Simulation summary

r2SCAN gives WMn3B4 [Pm, No. 6] a largest atomic moment of 2.54 μB, a magnetisation of 1.15 T, a size of the spin polarisation at Fermi level of 9 % and a lead of parallel spins over the best other order of 75 meV per magnetic atom.

As measured, Al0.5In0.5N (alloy, wurtzite, P63mc) has an optical gap of 2.56 eV (film, sputtered on sapphire, degenerate n-type 10^20-10^21 cm-3, Burstein-Moss shifted). HSE06 gives InAlN2 [I-42d] a calculated least direct gap of 2.57 eV and a calculated band gap with spin-orbit coupling of 2.57 eV.

r2SCAN gives WMo14 [I4/m, No. 87] a shear modulus of 129 GPa and a Young's modulus of 334 GPa.

r2SCAN gives matlockite-type calcium fluorochloride a hole self-trapping energy of 1.15 eV and a depth of the self-trapped hole's level of 2.86 eV.

r2SCAN predicts that Nd2CuGa3 [Imm2, No. 44] has a shear modulus of 40 GPa and a Young's modulus of 102 GPa.

r2SCAN+rVV10 predicts that Bi5Te4Se2Cl2 [R-3m, No. 166] has a shear modulus of 7 GPa and a Young's modulus of 20 GPa.

HSE06 predicts that Sr4Al6O12Te [I-43m] has a calculated least direct gap of 3.76 eV and a calculated band gap with spin-orbit coupling of 3.56 eV.

r2SCAN gives Hf2InN [P6_3/mmc, No. 194] (elements: metals) an energy of the cheapest swap of two unlike atoms of 3.48 eV.

Experiment gives Li2In2GeSe6 (Cc) a density of 4.642 g/cm³ (monoclinic, X-ray density). r2SCAN+rVV10 predicts that Li2In2GeSe6 [Cc, No. 9] has a density of 4.62 g/cm³, an energy above competing phases of 4 meV/atom and a cohesive energy of 3.43 eV/atom.

r2SCAN gives CuGa2Al2Sb3Te2 [I-4m2, No. 119] a density of 5.13 g/cm³, an energy above competing phases of 15 meV/atom and a cohesive energy of 3.20 eV/atom.

PBEsol gives La2AuSb4 [P-4m2, No. 115] a net magnetic moment of 0.00 μB/atom.

the study of a defect (r2SCAN, against HSE06's band edges) predicts that Cr(Sc) in Sc2O2Se [P2_1/m, No. 11] has a defect's formation energy in mid-gap, under the growth that favours it of 1.34 eV.

r2SCAN gives W24AsN47 (-111) [P1, No. 1] (remark: may be polar) a surface energy of 1.54 J/m2.

r2SCAN predicts that CrCoB (201) [Pnma, No. 62] has a work function of 4.51 eV.

r2SCAN predicts that the (210) face of Lu2Ge2O7 (lutetium pyrogermanate) [Pnma, No. 62] has a surface energy of 1.11 J/m2.

r2SCAN predicts that Ge2TeS [P6_3mc, No. 186] has a density of 4.88 g/cm³, an energy above competing phases of 64 meV/atom and a cohesive energy of 3.35 eV/atom.